{"formula": "Zr2Si2AsTe", "sg": "P4/nmm", "xc": "r2SCAN+rVV10", "mass per unit volume [g/cc]": 6.04, "signed distance to the hull of all other phases (positive above) [meV atom⁻¹]": 23, "crystal binding energy relative to isolated atoms [eV atom⁻¹]": 5.41, "density of states at the Fermi level [per eV per atom]": 0.23}
{"formula": "L-SbOF", "sg": "Pnma", "xc": "r2SCAN+D4", "mass per unit volume [g/cc]": 4.74}
{"formula": "BaPd3Pt2", "sg": "P6/mmm", "xc": "PBEsol", "mass per unit volume [g/cc]": 12.40, "density of states at the Fermi level [per eV per atom]": 0.86}
{"formula": "Bi7Ni2I4", "sg": "C2/m", "xc": "r2SCAN+rVV10", "mass per unit volume [g/cc]": 7.65, "signed distance to the hull of all other phases (positive above) [meV atom⁻¹]": 30, "crystal binding energy relative to isolated atoms [eV atom⁻¹]": 2.76, "density of states at the Fermi level [per eV per atom]": 0.22}
{"formula": "KBBr4", "sg": "Pnna", "xc": "r2SCAN", "mass per unit volume [g/cc]": 3.25, "signed distance to the hull of all other phases (positive above) [meV atom⁻¹]": 20, "crystal binding energy relative to isolated atoms [eV atom⁻¹]": 3.12}
{"formula": "Sr(N3)2", "sg": "I4/mmm", "xc": "r2SCAN", "mass per unit volume [g/cc]": 2.58, "crystal binding energy relative to isolated atoms [eV atom⁻¹]": 4.55, "lab value": "Sr(N3)2 (Fddd): density = 2.73 g/cm³"}
{"formula": "SrIr3B2", "sg": "P6/mmm", "xc": "r2SCAN", "mass per unit volume [g/cc]": 13.84, "signed distance to the hull of all other phases (positive above) [meV atom⁻¹]": 35, "density of states at the Fermi level [per eV per atom]": 0.17}
{"formula": "LaRh4Be6", "sg": "P-6m2", "xc": "r2SCAN", "mass per unit volume [g/cc]": 7.11, "crystal binding energy relative to isolated atoms [eV atom⁻¹]": 4.72, "density of states at the Fermi level [per eV per atom]": 0.391}
{"formula": "Mg3In3N2", "sg": "P-3m1", "xc": "r2SCAN", "mass per unit volume [g/cc]": 5.22, "crystal binding energy relative to isolated atoms [eV atom⁻¹]": 3.17, "density of states at the Fermi level [per eV per atom]": 0.268}
{"formula": "ScFeCoSi2", "sg": "I-4m2", "xc": "r2SCAN", "mass per unit volume [g/cc]": 5.29, "signed distance to the hull of all other phases (positive above) [meV atom⁻¹]": 51, "crystal binding energy relative to isolated atoms [eV atom⁻¹]": 5.14, "density of states at the Fermi level [per eV per atom]": 0.43}
{"formula": "Li2SrSi", "sg": "Pmmn", "xc": "r2SCAN", "mass per unit volume [g/cc]": 2.37, "signed distance to the hull of all other phases (positive above) [meV atom⁻¹]": -31, "crystal binding energy relative to isolated atoms [eV atom⁻¹]": 2.76, "density of states at the Fermi level [per eV per atom]": 0.09}
{"formula": "LiSn", "sg": "I2_13", "xc": "r2SCAN", "mass per unit volume [g/cc]": 5.00, "signed distance to the hull of all other phases (positive above) [meV atom⁻¹]": 9, "crystal binding energy relative to isolated atoms [eV atom⁻¹]": 2.74, "density of states at the Fermi level [per eV per atom]": 0.28}
{"formula": "ThTe2Br2", "sg": "P-1", "xc": "rev-vdW-DF2", "mass per unit volume [g/cc]": 5.95}
{"formula": "BaAgAuSe2", "sg": "I-4m2", "xc": "r2SCAN+rVV10", "mass per unit volume [g/cc]": 8.21, "crystal binding energy relative to isolated atoms [eV atom⁻¹]": 3.84}
{"formula": "dhcp FeH", "sg": "P6_3/mmc", "xc": "r2SCAN", "mass per unit volume [g/cc]": 6.92, "signed distance to the hull of all other phases (positive above) [meV atom⁻¹]": 71, "crystal binding energy relative to isolated atoms [eV atom⁻¹]": 3.43, "density of states at the Fermi level [per eV per atom]": 0.48}
{"formula": "KH", "sg": "Fm-3m", "xc": "r2SCAN+rVV10", "mass per unit volume [g/cc]": 1.50, "signed distance to the hull of all other phases (positive above) [meV atom⁻¹]": -88, "crystal binding energy relative to isolated atoms [eV atom⁻¹]": 1.94, "lab value": "density = 1.43 g/cm³ (rock salt, X-ray density), cohesive energy = 88 kcal/mol"}